* bixbyite In₂O₃, sulfur at the oxygen position, charge +1, spin 1/2, about C1 symmetry, nucleus: S with 4 In at 2.36 to 2.81 Å and 1 O at 2.38 Å, part of the defect and with the most spin: PBEsol on HSE06 geometries (remark: this charge is never the stable one) ³³S nuclear quadrupole coupling constant -23.6 MHz, net spin within the atom's Voronoi cell 0.390 electrons